First-principles data

compound  symmetry  functional  Debye temperature from elastic constants [K]
KSnF3  R-3  PBEsol  180.6
ordered In0.25Al0.75P0.75As0.25  Pm  GFN1-xTB (tight binding)  345.5
RbNbI2Cl4  P-1  PBEsol  103.6
Ti2MoCu  P4/mmm  PBEsol  348.4
TaNb2Mo3  Amm2  PBEsol  371.4
Co2Hf3Ge4  C2/m  r2SCAN  344.6
ordered Ba0.5Sr0.5Rh3Zn2  P6/mmm  PET-OMat-S (machine-learned potential)  299.1
SrCuCo2F8  Cmmm  PBEsol  320.4
Y2SSeH2  P-3m1  PBEsol  492.2
AlGaTe5  I-4  HSE06  180.1
SrPb2Te3  P-3m1  PBEsol  184.8
W2S5O  I4/mmm  vdW-DF-C09  349.6
HfWPd2Si2  Pmn2_1  SevenNet-0 (machine-learned potential)  271.6
Ta2NbW9  Immm  r2SCAN  348.2
ordered Mg0.25Cd0.75S  P-43m  PET-OMat-S (machine-learned potential)  243.8
Rb2ScSbTe4  P2/m  PET-OMAD-S+D3(BJ) (machine-learned potential)  201.9
ordered AgGaS0.5Te1.5  C2  PBEsol  197.2
ZrV6Fe2  C2/m  SevenNet-l3i5 (machine-learned potential)  291.3
Cs2CaZn2Se3S  Cm  r2SCAN  212.5
Zr3Ni4Ge2Si2  Immm  r2SCAN  522.1
ordered Cd0.5Hg0.5VO3  P1  rev-vdW-DF2  218.7
ordered ZnSe0.25Te0.75  Cm  PBEsol  231.0
Y3LuSi4  Cm  r2SCAN  418.1
Ti5WRu6  Immm  PBEsol  453.4
Nb2MoSi  P4_2/mmc  PBEsol  503.3
Cs6TeSO8F2  F-43m  SevenNet-l3i5 (machine-learned potential)  176.4
MgZrSb2  P-3m1  PBEsol  272.6
Mn4Co3CuZn8  Fmmm  SevenNet-0 (machine-learned potential)  300.5
Y2CrMoCSi2  Cm  PBEsol  489.8
Rb2PdSSe  Cmc2_1  PBEsol  165.9
V4Ni2P3  Amm2  PBEsol  597.1
TiNb3Ga2  Cmmm  PBEsol  361.0